rev-vdW-DF2//r²SCAN+rVV10 predicts that pyridine adsorbed on GaAs(100)-(2×2), ending in As dimers with one H each (adsorbed without dissociation, 0.78/nm²) (remark: not checked against measurements) has a binding energy to the surface (negative if bound) of -0.43 eV.